Calculations on the reaction [C2H6N]* + MoCl5 → Cl* + [C2H6N]MoCl4 at a full inhibitor layer of (dimethylamino)trimethylsilane (bound by SiMe3(NMe2) + F* → C2H6N* + SiC3H9F; 2.5 per nm²) on amorphous HfO2 with a surface F density of 6.7 nm⁻² (1.19 nm² surface unit cell) with r2SCAN+rVV10 (remark: not checked against measurements; in the adsorbed product the ligand only bridges to the surface; one patch of a glass that a learned potential made; other bonds change too; the slab has a lower form) yield a reaction energy from the separated reactants to the adsorbed products of -1.79 eV.